Calculated properties

Task: estimate the HSE06 hybrid DFT result for substitutional hydrogen on an oxygen site, H_O, in amorphous indium gallium zinc oxide (In:Ga:Zn = 2:1:3) (Fermi level at the conduction band minimum, against ½O2 and ½H2) (remark: a learned potential made the glass; not checked against measurements; some of its traps are shallow in r2SCAN, and may ionise in a larger cell).
Answer: std. dev. of formation energy over sites, q = -1 0.57 eV

Task: estimate the r2SCAN meta-GGA result for substitutional hydrogen on an oxygen site, H_O, in amorphous indium gallium zinc oxide (In:Ga:Zn = 1:1:2) (Fermi level at the conduction band minimum, against ½O2 and ½H2) (remark: a learned potential made the glass; not checked against measurements).
Answer: std. dev. of formation energy over sites, q = +1 0.35 eV

Q: What does HISS give for V_O in a-In-Zn-O (In:Zn = 1:3) (Fermi level at the conduction band minimum, against ½O2) (remark: a learned potential made the glass; not checked against measurements; some of its traps are shallow in r2SCAN, and may ionise in a larger cell)?
A: The std. dev. of formation energy over sites, q = 0 is 0.35 eV.

Q: What does r2SCAN meta-GGA give for an O vacancy holding one H in amorphous In-Zn oxide (In:Zn = 1:2) (Fermi level at the conduction band minimum, against ½O2 and ½H2) (remark: a learned potential made the glass; not checked against measurements)?
A: The std. dev. of formation energy over sites, q = +1 is 0.28 eV.

Task: estimate the HSE06 hybrid DFT result for interstitial O in amorphous In-Zn oxide (In:Zn = 1:5) (Fermi level at the conduction band minimum, against ½O2) (remark: a learned potential made the glass; not checked against measurements, and a related check on crystals missed).
Answer: std. dev. of formation energy over sites, q = 0 0.21 eV and std. dev. of formation energy over sites, q = -2 0.47 eV

Q: What does DD-PBE0 give for N on O's site in amorphous In-Ga-Zn oxide (In:Ga:Zn = 1:3:2) (Fermi level at the conduction band minimum, against ½N2 and ½O2) (remark: a learned potential made the glass; not checked against measurements, and a related check on crystals missed; a single hole may be bound too weakly)?
A: The std. dev. of formation energy over sites, q = 0 is 0.25 eV.

Task: estimate the HSE06 (relaxed in HSE06) result for an O vacancy in amorphous In-Ga-Zn oxide (In:Ga:Zn = 1:1:4) (Fermi level at the conduction band minimum, against ½O2) (remark: a learned potential made the glass; not checked against measurements; some of its traps are shallow in r2SCAN, and may ionise in a larger cell).
Answer: std. dev. of formation energy over sites, q = 0 0.35 eV

Q: What does HISS give for interstitial H in a-InGaZnO4 cooled at a rate of 270 K ps⁻¹ (Fermi level at the conduction band minimum, against ½H2) (remark: a learned potential made the glass; not checked against measurements)?
A: The std. dev. of formation energy over sites, q = +1 is 0.27 eV and the SD over sites of the formation energy E_f in the -1 charge state (non-hydride configurations excluded at -1) is 0.39 eV.

Q: What does HSE06 hybrid DFT give for N_O in amorphous In-Ga-Zn-O (In:Ga:Zn = 2:2:1) (Fermi level at the conduction band minimum, against ½N2 and ½O2) (remark: a learned potential made the glass; not checked against measurements, and a related check on crystals missed; a single hole may be bound too weakly)?
A: The std. dev. of formation energy over sites, q = 0 is 0.19 eV.

Task: estimate the HSE06 (relaxed in HSE06) result for the fluorine-on-oxygen substitutional defect in In2O3 (amorphous) (Fermi level at the conduction band minimum, against ½F2 and ½O2) (remark: a learned potential made the glass; not checked against measurements; the sites that gave a value needn't be typical; some sites trap no further electrons; some of its traps are shallow in r2SCAN, and may ionise in a larger cell).
Answer: std. dev. of formation energy over sites, q = -1 0.78 eV

Q: What does HSE06 (relaxed in HSE06) give for Cl on O's site in amorphous In-Ga-Zn oxide (In:Ga:Zn = 2:3:1) (Fermi level at the conduction band minimum, against ½Cl2 and ½O2) (remark: a learned potential made the glass; not checked against measurements; some of its traps are shallow in r2SCAN, and may ionise in a larger cell)?
A: The std. dev. of formation energy over sites, q = -1 is 0.59 eV.

Task: estimate the r2SCAN meta-GGA result for an O vacancy in amorphous In-Ga-Zn oxide (In:Ga:Zn = 4:2:3) (Fermi level at the conduction band minimum, against ½O2) (remark: a learned potential made the glass; not checked against measurements).
Answer: std. dev. of formation energy over sites, q = +2 0.67 eV

Q: What does DD-PBE0 give for an O vacancy in amorphous Ga-Zn oxide (Ga:Zn = 1:1) (Fermi level at the conduction band minimum, against ½O2) (remark: a learned potential made the glass; not checked against measurements)?
A: The std. dev. of formation energy over sites, q = +2 is 0.91 eV and the std. dev. of formation energy over sites, q = 0 is 0.36 eV.

Task: estimate the HISS result for substitutional hydrogen on an oxygen site, H_O, in amorphous indium gallium zinc oxide (In:Ga:Zn = 3:1:1) (Fermi level at the conduction band minimum, against ½O2 and ½H2) (remark: a learned potential made the glass; not checked against measurements).
Answer: std. dev. of formation energy over sites, q = +1 0.52 eV

Q: What does HSE06 (relaxed in HSE06) give for interstitial O in a non-crystalline In-Ga-Zn mixed oxide (In:Ga:Zn = 10:1:1 by moles of metal) (Fermi level at the conduction band minimum, against ½O2) (remark: a learned potential made the glass; not checked against measurements, and a related check on crystals missed)?
A: The std. dev. of formation energy over sites, q = 0 is 0.18 eV, the std. dev. of formation energy over sites, q = -1 is 0.35 eV and the std. dev. of formation energy over sites, q = -2 is 0.36 eV.

Q: What does r2SCAN meta-GGA give for interstitial O in a non-crystalline In-Ga-Zn mixed oxide (In:Ga:Zn = 5:1:6 by moles of metal) (Fermi level at the conduction band minimum, against ½O2) (remark: a learned potential made the glass; not checked against measurements, and a related check on crystals missed)?
A: The std. dev. of formation energy over sites, q = 0 is 0.27 eV and the std. dev. of formation energy over sites, q = -2 is 0.32 eV.

Task: estimate the HSE06 (relaxed in HSE06) result for an O vacancy with two H inside, in amorphous InGaZnO (cation ratio In:Ga:Zn = 2:1:1) (Fermi level at the conduction band minimum, against ½O2 and ½H2) (remark: a learned potential made the glass; not checked against measurements).
Answer: std. dev. of formation energy over sites, q = +2 0.58 eV and std. dev. of formation energy over sites, q = 0 0.38 eV

Task: estimate the HSE06 hybrid DFT result for interstitial F in amorphous In-Ga oxide (In:Ga = 1:2) (Fermi level at the conduction band minimum, against ½F2) (remark: a learned potential made the glass; not checked against measurements).
Answer: std. dev. of formation energy over sites, q = -1 0.29 eV

Q: What does DD-PBE0 give for substitutional F on the O site in amorphous Ga-Zn-O (Ga:Zn = 1:5) (Fermi level at the conduction band minimum, against ½F2 and ½O2) (remark: a learned potential made the glass; not checked against measurements; some of its traps are shallow in r2SCAN, and may ionise in a larger cell)?
A: The std. dev. of formation energy over sites, q = -1 is 0.40 eV.

Q: What does r2SCAN meta-GGA give for a doubly H-occupied O vacancy in amorphous gallium zinc oxide (Ga/Zn = 2/1) (Fermi level at the conduction band minimum, against ½O2 and ½H2) (remark: a learned potential made the glass; not checked against measurements)?
A: The std. dev. of formation energy over sites, q = +2 is 0.55 eV and the std. dev. of formation energy over sites, q = 0 is 0.24 eV.

Q: What does DD-PBE0 give for N_O in amorphous In-Ga-Zn-O (In:Ga:Zn = 3:2:1) (Fermi level at the conduction band minimum, against ½N2 and ½O2) (remark: a learned potential made the glass; not checked against measurements, and a related check on crystals missed)?
A: The std. dev. of formation energy over sites, q = +1 is 0.47 eV and the std. dev. of formation energy over sites, q = -1 is 0.33 eV.

Task: estimate the HSE06 (relaxed in HSE06) result for substitutional Cl on the O site in amorphous In-Zn-O (In:Zn = 2:1) (Fermi level at the conduction band minimum, against ½Cl2 and ½O2) (remark: a learned potential made the glass; not checked against measurements; some sites trap no further electrons).
Answer: std. dev. of formation energy over sites, q = +1 0.34 eV

Q: What does HSE06 hybrid DFT give for missing oxygen atom in amorphous In-Ga-Zn oxide with In, Ga and Zn in the atomic ratio 1:4:1 (Fermi level at the conduction band minimum, against ½O2) (remark: a learned potential made the glass; not checked against measurements)?
A: The std. dev. of formation energy over sites, q = +2 is 0.67 eV.

Task: estimate the r2SCAN meta-GGA result for an O vacancy holding one H in amorphous In-Ga-Zn oxide (In:Ga:Zn = 1:2:1) (Fermi level at the conduction band minimum, against ½O2 and ½H2) (remark: a learned potential made the glass; not checked against measurements; some of its traps are shallow in r2SCAN, and may ionise in a larger cell).
Answer: std. dev. of formation energy over sites, q = -1 0.53 eV

Task: estimate the r2SCAN meta-GGA result for an O vacancy holding one H in amorphous In-Zn oxide (In:Zn = 1:1) (Fermi level at the conduction band minimum, against ½O2 and ½H2) (remark: a learned potential made the glass; not checked against measurements; some of its traps are shallow in r2SCAN, and may ionise in a larger cell).
Answer: std. dev. of formation energy over sites, q = -1 0.73 eV

Q: What does r2SCAN meta-GGA give for an O vacancy in amorphous In-Ga oxide (In:Ga = 1:1) (Fermi level at the conduction band minimum, against ½O2) (remark: a learned potential made the glass; not checked against measurements)?
A: The std. dev. of formation energy over sites, q = +2 is 0.72 eV.

Task: estimate the r2SCAN meta-GGA result for F on O's site in amorphous In-Ga-Zn oxide (In:Ga:Zn = 5:1:3) (Fermi level at the conduction band minimum, against ½F2 and ½O2) (remark: a learned potential made the glass; not checked against measurements; some sites trap no further electrons).
Answer: std. dev. of formation energy over sites, q = +1 0.45 eV

Task: estimate the HISS result for oxygen interstitial defect in a-In-Zn-O, In/Zn = 5/1 (Fermi level at the conduction band minimum, against ½O2) (remark: a learned potential made the glass; not checked against measurements, and a related check on crystals missed).
Answer: std. dev. of formation energy over sites, q = 0 0.25 eV and std. dev. of formation energy over sites, q = -2 0.30 eV

Q: What does HSE06 hybrid DFT give for interstitial H in a non-crystalline In-Ga-Zn mixed oxide (In:Ga:Zn = 3:1:2 by moles of metal) (Fermi level at the conduction band minimum, against ½H2) (remark: a learned potential made the glass; not checked against measurements; some of its traps are shallow in r2SCAN, and may ionise in a larger cell)?
A: The std. dev. of formation energy over sites, q = -1 is 0.49 eV.

Task: estimate the HSE06 (relaxed in HSE06) result for substitutional N on the O site in amorphous In-Ga-O (In:Ga = 3:1) (Fermi level at the conduction band minimum, against ½N2 and ½O2) (remark: a learned potential made the glass; not checked against measurements, and a related check on crystals missed).
Answer: std. dev. of formation energy over sites, q = +1 0.37 eV, std. dev. of formation energy over sites, q = 0 0.18 eV and std. dev. of formation energy over sites, q = -1 0.33 eV

Q: What does r2SCAN meta-GGA give for substitutional hydrogen on an oxygen site, H_O, in amorphous indium gallium zinc oxide (In:Ga:Zn = 1:3:6) (Fermi level at the conduction band minimum, against ½O2 and ½H2) (remark: a learned potential made the glass; not checked against measurements; some of its traps are shallow in r2SCAN, and may ionise in a larger cell)?
A: The std. dev. of formation energy over sites, q = -1 is 0.33 eV.